orthorhombic GaInAlAsP2 (C222_1) was studied in SCAN (remark: doubtful: it includes the strain energy of another functional's geometry), where its mixing energy relative to In2GaAsP2 and Al2GaAsP2 in the I-4m2 structure equals -0.844 meV/atom.

Al3InGa2As2P4 (C2) was studied in SCAN (remark: doubtful: it includes the strain energy of another functional's geometry), where its mixing energy relative to In2GaAsP2 and Al2GaAsP2 in the I-4m2 structure equals 2.822 meV/atom.